Simulation summary

## Sr5Nb2O10 (space group Pc), interstitial O
r²SCAN+rVV10 results
O binding energy (one added atom): 0.81 eV
effective volume of one added oxygen atom: 2.3 Å^3
M_tot(host cell + one O atom) − M_tot(host cell): 0.00 μ_B

## Rb2Ba22Si8O39 (space group P4/m), native O interstitial (O(i))
r²SCAN results
remark: may include the filling of a band
O binding energy (one added atom): 1.40 eV

## C40 NbSi2 (space group P6222), interstitial O
r²SCAN results
O binding energy (one added atom): 0.40 eV
effective volume of one added oxygen atom: 9.1 Å^3
M_tot(host cell + one O atom) − M_tot(host cell): 0.00 μ_B

## NbGa2 (space group Cmmm), interstitial O
r²SCAN results
remark: in a cell of 24 atoms
O binding energy (one added atom): 1.01 eV
effective volume of one added oxygen atom: 11.5 Å^3

## Sr3SnO5 (space group Imma), native O interstitial (O(i))
r²SCAN results
O binding energy (one added atom): 0.35 eV
effective volume of one added oxygen atom: 9.9 Å^3
M_tot(host cell + one O atom) − M_tot(host cell): 0.00 μ_B

## α-Zr5Si4, O at an interstitial site (O(i))
r²SCAN results
O binding energy (one added atom): 3.52 eV
effective volume of one added oxygen atom: 7.7 Å^3
M_tot(host cell + one O atom) − M_tot(host cell): 0.00 μ_B

## CsCl-type HfCo, O at an interstitial site (O(i))
r²SCAN results
O binding energy (one added atom): 3.76 eV
effective volume of one added oxygen atom: 4.9 Å^3
M_tot(host cell + one O atom) − M_tot(host cell): 0.17 μ_B

## Ca8Mg5Fe2Si16O48 (space group C2), native O interstitial (O(i))
r²SCAN+U results
O binding energy (one added atom): -1.16 eV
effective volume of one added oxygen atom: 4.0 Å^3
M_tot(host cell + one O atom) − M_tot(host cell): 0.00 μ_B
unsigned volume change induced by one extra oxygen atom: 4.0 Å^3

## YMnO3 (space group P63cm), interstitial O
r²SCAN+U results
O binding energy (one added atom): 0.36 eV
effective volume of one added oxygen atom: 0.5 Å^3
M_tot(host cell + one O atom) − M_tot(host cell): 0.00 μ_B

## Nb6GeTe (space group Pm-3), O at an interstitial site (O(i))
r²SCAN results
remark: in a cell of 16 atoms
O binding energy (one added atom): 2.28 eV
effective volume of one added oxygen atom: 11.5 Å^3

## Nb5GaAs2 (space group I4/mcm), O at an interstitial site (O(i))
r²SCAN results
remark: in a cell of 16 atoms
O binding energy (one added atom): 2.06 eV
effective volume of one added oxygen atom: 13.2 Å^3

## K2Ba10Si4O19 (space group P4/m), native O interstitial (O(i))
r²SCAN results
remark: may include the filling of a band
O binding energy (one added atom): 0.74 eV

## X2-Lu2SiO5 (space group C2/c), interstitial O
r²SCAN results
O binding energy (one added atom): -1.17 eV
effective volume of one added oxygen atom: 7.6 Å^3
M_tot(host cell + one O atom) − M_tot(host cell): 0.00 μ_B

## Hf2MnIr (space group Fm-3m), O at an interstitial site (O(i))
r²SCAN results
O binding energy (one added atom): 2.78 eV
effective volume of one added oxygen atom: 6.2 Å^3
M_tot(host cell + one O atom) − M_tot(host cell): 0.00 μ_B

## Sr2Zn3O5 (space group Immm), native O interstitial (O(i))
r²SCAN results
remark: may include the filling of a band
O binding energy (one added atom): 0.26 eV